Computed values

Crystal, Space group, Case, Functional, Conduction-band effective mass [m_e], experiment
cubic CsPbBr3, -, -, DFT (PBEsol), 0.19, -
high tridymite (SiO2), -, "(0001) biaxial strain, ε_∥ = +2.4%, ε_⊥ = 0", AM05, 0.93, "SiO2 (amorphous): electron mass 0.5 m_e (film, tunnelling effective mass, thermally grown thin oxide, Fowler-Nordheim tunnelling)"
Ba1 O6 Sr1 Zr2, "P4/mmm, #123", "(110) biaxial strain, ε_∥ = -2.4%, ε_⊥ = 0", DFT (PBE), 0.48, -
Ge4 S1 Se2 Te1, "Pm, #6", "(001) biaxial strain, ε_∥ = +2%, ε_⊥ = 0", rev-vdW-DF2, 0.24, -
Ge1 O4 Si1, "P21/c, #14", uniaxial [010] strain of -0.5%, DFT (PBEsol), 0.36, -
Ag1 I3 Rb2, "P-3m1, #164", -, DFT (PBEsol), 0.28, -
O9 Si3 Y2, "P63/mcm, #193", -, DFT (PBE), 0.62, -
cubic CsTlCl3, Fm-3m, +1.5% uniaxial strain along [111], DFT-LDA, 0.19, -